Simulation summary

Calculations on the reaction [C4H9O3P]H* + Hf(NMe2)4 → [C4H9O3P]Hf(NMe2)3* + HNMe2 (Hf(NMe2)4 = tetrakis(dimethylamido)hafnium) at a full inhibitor layer of butylphosphonic acid (bound by BuPO3H2 → PC4H10O3* + H*; 3.8 per nm²), less one molecule per cell, on bare C54-TiSi2(001) slab (1.57 nm² cell, gas at 10 Pa) with transition-state theory on rev-vdW-DF2//r²SCAN+rVV10 (remark: not checked against measurements; a chelated product may be lower; from a constrained structure, not a true saddle; the slab has a lower form; the true top may be higher; with estimated vibrations) yield a log10 of the net rate per site in s⁻¹ at 150 °C, ignoring competing reactions of -3.0, a log10 of the net rate per site in s⁻¹ at 250 °C, ignoring competing reactions of -3.8 and a log10 of the net rate per site in s⁻¹ at 350 °C, ignoring competing reactions of -4.4. With rev-vdW-DF2//r²SCAN+rVV10, we obtain for the reaction MoCl5 → MoCl4* + Cl* at a full inhibitor layer of methanesulfonic acid (bound by MeSO3H → CH3SO3* + ½ H2; 5.6 per nm²), less one molecule per cell, on clean TiN (100) facet (1.78 nm² cell) (remark: not checked against measurements) a ΔEr for forming the adsorbed products from the non-interacting reactants of -1.26 eV. Calculations on the reaction [C4H11O3Si]H* + Ru(EtCp)2 → [C4H11O3Si]Ru(EtCp)* + EtCpH (Ru(EtCp)2 = bis(ethylcyclopentadienyl)ruthenium) at a full inhibitor layer of butyltrihydroxysilane (bound by Si(nBu)(OH)3 → SiC4H11O3* + ½ H2; 5.1 per nm²) on bare Ru(0001) surface (1.57 nm² cell, gas at 10 Pa) with transition-state theory on optB88-vdW//r²SCAN+rVV10 (remark: not checked against measurements; from a constrained structure, not a true saddle; with estimated vibrations) yield a log10 of the first-order rate constant for reaction of the adsorbed species, in s⁻¹, at 250 °C of -33.3. With optB88-vdW//r²SCAN+rVV10, we obtain for (ethylcyclopentadienyl)(pyrrolyl)ruthenium adsorbed on a full inhibitor layer of butanethiol (bound by BuSH → C4H9S* + ½ H2; 6.1 per nm²), less one molecule per cell, on bare Cu(111) surface (1.48 nm² cell) (remark: not checked against measurements) a ΔE_ads for the molecularly adsorbed state (negative = stable) of -0.86 eV. Calculations on H2 adsorbed on model native oxide of W (amorphous WO3, 4.1 OH per nm²) bearing O-MoO2Br* from O-H* + MoO2Br2 → O-MoO2Br* + HBr (1.46 nm² cell) with transition-state theory on optB88-vdW//r²SCAN+rVV10 (remark: not checked against measurements; one patch of a glass that a learned potential made) yield an Arrhenius desorption activation energy of the intact molecule at 250 °C of 0.05 eV, a log10 of the molecular desorption rate constant in s⁻¹ at 150 °C of 11.9, a log10 of the molecular desorption rate constant in s⁻¹ at 250 °C of 12.1, a log10 of the molecular desorption rate constant in s⁻¹ at 350 °C of 12.2 and a log10 of the molecular desorption rate constant in s⁻¹ at 450 °C of 12.2. Calculations on the reaction O-H* + InMe3 → O-InMe2* + CH4 (InMe3 = trimethylindium) at a full inhibitor layer of aniline (bound by aniline + OH* → C6H6N* + H2O; 4.2 per nm²), less one molecule per cell, on amorphous HfO2 film surface with an areal OH density of 6.7/nm² (1.19 nm² cell) with r²SCAN+rVV10 (remark: not checked against measurements; one patch of a glass that a learned potential made) yield a TS energy relative to separated reactants of -0.44 eV, a ΔE‡ (from the adsorbed state) of 0.37 eV, an inhibitor-induced shift in transition-state energy (inhibited minus uninhibited surface, each at its best site) of 0.38 eV, a ΔEr for forming the adsorbed products from the non-interacting reactants of -2.15 eV and a reaction energy to the fully separated products, referenced to the separated reactants of -1.96 eV. Calculations on the reaction AlEt3 → AlEt2* + Et* (AlEt3 = triethylaluminium) at a full inhibitor layer of butanethiol (bound by BuSH → C4H9S* + ½ H2; 6.1 per nm²) on bare W(110) (1.48 nm² cell, gas at 10 Pa) with transition-state theory on optB88-vdW//r²SCAN+rVV10 (remark: not checked against measurements; from a constrained structure, not a true saddle; the final products' energy is unknown; with estimated vibrations) yield a log10 of the net rate per site in s⁻¹ at 150 °C, ignoring competing reactions of -59.4, a log10 of the net rate per site in s⁻¹ at 250 °C, ignoring competing reactions of -48.7 and a log10 of the net rate per site in s⁻¹ at 350 °C, ignoring competing reactions of -41.4. Calculations on the reaction OH* + PhPO3H2 → C6H6O3P* + H2O (PhPO3H2 = phenylphosphonic acid) on methylated amorphous SiO2 with 2.8 Si-CH3/nm² and 1.4 OH/nm² (model of SiOCH) (1.45 nm² cell, gas at 10 Pa) with transition-state theory on rev-vdW-DF2//r²SCAN+rVV10 (remark: this method missed its lab check on sticking probabilities; a higher saddle may lie on the way; one patch of a glass that a learned potential made; the slab may have a lower form) yield a log10 of the net rate per site in s⁻¹ at 150 °C, ignoring competing reactions of 0.3, a log10 of the net rate per site in s⁻¹ at 250 °C, ignoring competing reactions of -0.1, a log10 of the net rate per site in s⁻¹ at 350 °C, ignoring competing reactions of -0.6 and a log10 of the net rate per site in s⁻¹ at 450 °C, ignoring competing reactions of -0.9. Calculations on the reaction Ge-H* + MoOCl4 → Ge-(MoOCl4·H)* on Si0.5Ge0.5(100) surface with each dimer's Si bearing OH and its Ge bearing H, on alternate sides of the dimer row (1.22 nm² cell, gas at 10 Pa) with transition-state theory on optB88-vdW//r²SCAN+rVV10 (remark: r2SCAN+rVV10 missed its lab check on sticking probabilities; an electron probably moves on adsorption; one random arrangement of the alloy; with estimated vibrations) yield a log10 of the first-order rate constant for reaction of the adsorbed species, in s⁻¹, at 250 °C of 0.6. Calculations on bis(ethylbenzene)molybdenum adsorbed on bare Co(0001) surface (1.47 nm² cell) with transition-state theory on rev-vdW-DF2//r²SCAN+rVV10 (remark: this method missed its lab check on desorption; a structure isn't fully relaxed; the adsorbed molecule has a nearly broken bond) yield an Arrhenius desorption activation energy of the intact molecule at 250 °C of 1.70 eV, a log10 of the molecular desorption rate constant in s⁻¹ at 150 °C of -2.8, a log10 of the molecular desorption rate constant in s⁻¹ at 250 °C of 1.1, a log10 of the molecular desorption rate constant in s⁻¹ at 350 °C of 3.7 and a log10 of the molecular desorption rate constant in s⁻¹ at 450 °C of 5.5. Calculations on the reaction Ru(cymene)(chd·H)* + H2 → Ru(chd·H)(H2)* + cymene (with the co-reactant's H-H bond parted) on hydroxylated monoclinic ZrO2(-111), with 4.5 bridging OH per nm², carrying the product of O-H* + Ru(cymene)(chd) → O-Ru(cymene)(chd·H)* (1.33 nm² cell, gas at 10 Pa) with transition-state theory on optB88-vdW//r²SCAN+rVV10 (remark: not checked against measurements; a higher saddle may lie on the way; a lower path may exist; the adsorbed product is no minimum; the saddle covers only part of the step) yield a log10 of the net rate per site in s⁻¹ at 150 °C, ignoring competing reactions of -14.3, a log10 of the net rate per site in s⁻¹ at 250 °C, ignoring competing reactions of -9.9, a log10 of the net rate per site in s⁻¹ at 350 °C, ignoring competing reactions of -6.9 and a log10 of the net rate per site in s⁻¹ at 450 °C, ignoring competing reactions of -4.8. With transition-state theory on optB88-vdW//r²SCAN+rVV10, we obtain for the reaction MoCl5 → MoCl4* + Cl* at a full inhibitor layer of butanethiol (bound by BuSH → C4H9S* + ½ H2; 5.4 per nm²), less one molecule per cell, on bare Pt(111) surface (1.67 nm² cell, gas at 10 Pa) (remark: not checked against measurements; from a constrained structure, not a true saddle; the inhibitors move aside, over an unknown barrier; with estimated vibrations) an Arrhenius activation energy of the reaction from the adsorbed state at 400 °C of 0.76 eV, a log10 of the first-order rate constant for reaction of the adsorbed species, in s⁻¹, at 400 °C of 7.5, a log kb (base 10, backward reaction, s⁻¹) at 400 °C of 6.6 and a log10 of the site-normalized forward reaction rate in s⁻¹ at 400 °C, treating the reaction as irreversible of 3.7.